DFT results

Within r2SCAN+rVV10, NaTc₁₂Br₂₅ (space group P1̄, no. 2) is found to have a nearest-neighbour Tc–Tc distance of 2.14 Å, a shortest Tc–Br distance of 2.46 Å and a shortest Na–Br distance of 2.97 Å.
Bi₃TiNbO₉ (space group I4mm, no. 107) was studied in r²SCAN, where its shortest Ti–O distance equals 1.77 Å, its shortest Nb–O distance equals 1.89 Å and its shortest Bi–O distance equals 2.29 Å.